First-principles data

Zn3CdS2SeTe (Cm) was studied in DFT (r2SCAN), where its volume equals 24 Å³ per atom.